formula & case & theory & number of gauche bonds in the tails [per cell] & mean number of bonds to the surface [per molecule] & mean bond length from the molecule's O to the surface's Al [Å] \\
\hline
bare (111)-oriented aluminum surface & ordered monolayer of the alcohol C10H5F17O (R-OH → RO* + ½ H2, R = 1H,1H,2H,2H-perfluorodecyl), 2.42 molecules per square nanometre, with 1 in the computational cell & rev-vdW-DF2 & 0 & 2 & 1.95 \\